[DFT (r2SCAN)] Gd₃Ga₅O₁₂ garnet: ΔE_f = -2.77 eV/atom
[DFT (r2SCAN)] rhombohedral Al₃NiZr₂ (R-3m, no. 166), (12-32) surface: surface energy γ = 2.04 J m-2
[r2SCAN+rVV10] monoclinic BiS₆Sb₃ (P2₁/m, no. 11): shear modulus = 18 GPa, tensile modulus = 45 GPa
[py-sc-fermi, on r2SCAN's energies with HSE06's band edges] TiSn2O6 (P42/mnm): Fermi level relative to the VBM at 300 K = 0.94 eV, log10 of the free hole concentration in cm⁻³ at 300 K = 4.0, base-10 logarithm of the number of acceptor atoms in solid solution per cubic centimeter = 17.8
[DFT (r2SCAN)] orthorhombic B₂C₆Ca (Cmmm, no. 65): net magnetic moment μ = 0.00 μB/atom
[DFT (r2SCAN)] trigonal Ga₂Ni₄Ti₃ (P-3m1, no. 164), (10-10) surface, treated as non-magnetic: vacuum work function = 4.13 eV
[DFT (r2SCAN)] CaSi2B2O8 (Pnma): ΔE_f = -2.99 eV/atom
[a search for surface states (r2SCAN+rVV10)] rhombohedral AlCdSbTe (R3m, no. 160): calculated intrusion of empty surface bands into the bulk gap = 0.04 eV, calculated in-gap extent of occupied surface states above the bulk VBM = 0.00 eV, calculated total extent of surface states into the band gap = 0.04 eV